First-principles data

Calculations on AlH2(dmap) adsorbed on Al/Cu-terminated η2-CuAl(001) (axes b < c < a) (dmap: 1-dimethylamino-2-propoxide) with detailed balance with unit sticking on RPBE//rev-vdW-DF2 (remark: the same calculation in rev-vdW-DF2 missed its lab check on binding energies) yield a log10 of the desorption rate constant in s⁻¹ at 200 °C of 4.7, a log10 of the desorption rate constant in s⁻¹ at 300 °C of 7.1 and a log10 of the desorption rate constant in s⁻¹ at 400 °C of 8.8.
With detailed balance with unit sticking on RPBE//rev-vdW-DF2, we obtain for CH3NH2 adsorbed on Al-terminated NiAl(100) (remark: the same calculation in rev-vdW-DF2 missed its lab check on binding energies) a log10 of the desorption rate constant in s⁻¹ at 200 °C of 7.7, a log10 of the desorption rate constant in s⁻¹ at 300 °C of 9.2 and a log10 of the desorption rate constant in s⁻¹ at 400 °C of 10.2.